First-principles data

Within DFT-r2SCAN, one N atom replacing one O atom in a-InGaZnO4 at a reduced density of 4.75 g/cm³ (O site with d(O–Ga) = 1.82 Å and d(O–In) = 2.15, 2.16 Å in the defect-free cell) (remark: a learned potential made the glass; not checked against measurements, and a related check on crystals missed; a single hole may be bound too weakly; one site in one model; the holes would rather be in the valence band) is found to have a U_eff of 1.11 eV.
Within DFT-HSE06, a C vacancy near the interface of SiO2 on 4H-SiC(1-100) (5.6 Å into the 4H-SiC from interface 1, at a site bonded to 4 Si) (remark: one site in one model; not converged with the cell's size; an unsure charge correction; this method missed its lab check) is found to have an effective correlation energy U_eff at charge state -1 of -0.44 eV, an effective correlation energy U_eff at charge state -2 of 0.16 eV and an effective correlation energy U_eff at charge state -3 of 0.26 eV.